Calculated properties

hexagonal Sc₃Zr₃RhTe₂ (space group No. 189) was studied in r2SCAN, where its modulus of the zirconium nuclear quadrupole coupling e²Qq/h equals 20.6 MHz, its highest nuclear quadrupole resonance frequency of zirconium equals 5.58 MHz, its electric field gradient V_zz at Rh equals 13.6 ×10²¹ V/m², its asymmetry parameter of the electric field gradient at Rh equals 0.00, its electric field gradient V_zz at Te equals -8.55 ×10²¹ V/m² and its asymmetry parameter of the electric field gradient at Te equals 0.00.
Within r2SCAN+U+rVV10, trigonal RbTlMoBr₆ (space group No. 163) is found to have a modulus of the bromine nuclear quadrupole coupling e²Qq/h of 168 MHz and a highest nuclear quadrupole resonance frequency of bromine of 90.7 MHz.
Within r2SCAN, tetragonal HfTa₂Si₂ (space group No. 127) is found to have a modulus of the tantalum nuclear quadrupole coupling e²Qq/h of 371 MHz, a highest nuclear quadrupole resonance frequency of tantalum of 72.1 MHz, an electric field gradient V_zz at Si of -1.35 ×10²¹ V/m² and an asymmetry parameter of the electric field gradient at Si of 1.
rhombohedral Ba₂IrCuGa₆ (space group No. 166) was studied in r2SCAN, where its modulus of the copper nuclear quadrupole coupling e²Qq/h equals 9.92 MHz, its highest nuclear quadrupole resonance frequency of copper equals 4.96 MHz, its electric field gradient V_zz at Ga equals -10.1 ×10²¹ V/m², its asymmetry parameter of the electric field gradient at Ga equals 0.23, its modulus of the gallium nuclear quadrupole coupling e²Qq/h equals 41.7 MHz and its highest nuclear quadrupole resonance frequency of gallium equals 21.0 MHz.
Within r2SCAN, post-perovskite NaZnF₃ (space group No. 63) is found to have a modulus of the zinc nuclear quadrupole coupling e²Qq/h of 6.17 MHz and a highest nuclear quadrupole resonance frequency of zinc of 1.79 MHz.
orthorhombic LaNi₄Ga (space group No. 65) was studied in r2SCAN, where its modulus of the gallium nuclear quadrupole coupling e²Qq/h equals 24.4 MHz and its highest nuclear quadrupole resonance frequency of gallium equals 13.7 MHz.
Within r2SCAN+rVV10, monoclinic CsK₂RuCl₈ (space group No. 10) is found to have a modulus of the potassium nuclear quadrupole coupling e²Qq/h of 1.79 MHz, a highest nuclear quadrupole resonance frequency of potassium of 0.907 MHz, an electric field gradient V_zz at Ru of 20.6 ×10²¹ V/m², an asymmetry parameter of the electric field gradient at Ru of 0.05, a modulus of the ruthenium nuclear quadrupole coupling e²Qq/h of 229 MHz and a highest nuclear quadrupole resonance frequency of ruthenium of 68.8 MHz.
triclinic MnGa₂Se₃S (space group No. 1) was studied in r2SCAN, where its modulus of the sulfur nuclear quadrupole coupling e²Qq/h equals 16.8 MHz and its highest nuclear quadrupole resonance frequency of sulfur equals 9.11 MHz.
Within r2SCAN+rVV10, monoclinic ZrTaS₄ (space group No. 12) is found to have a modulus of the tantalum nuclear quadrupole coupling e²Qq/h of 981 MHz and a highest nuclear quadrupole resonance frequency of tantalum of 204 MHz.
orthorhombic LaMo₂F₁₁ (space group No. 72) was studied in r2SCAN+U, where its modulus of the molybdenum nuclear quadrupole coupling e²Qq/h equals 7.59 MHz and its highest nuclear quadrupole resonance frequency of molybdenum equals 2.10 MHz.
Within r2SCAN+rVV10, monoclinic CH₃OSCl (space group No. 14) is found to have a modulus of the chlorine nuclear quadrupole coupling e²Qq/h of 58.1 MHz and a highest nuclear quadrupole resonance frequency of chlorine of 29.1 MHz.
Within r2SCAN, tetragonal Nb₆RuZn (space group No. 139) is found to have a modulus of the zinc nuclear quadrupole coupling e²Qq/h of 12.0 MHz and a highest nuclear quadrupole resonance frequency of zinc of 3.59 MHz.